Calculated properties

Q: What does rev-vdW-DF2 give for the (110) face of Al$_5$Y$_4$La (No. 123) (10.2 Å film)?
A: The vacuum work function is 3.4 eV.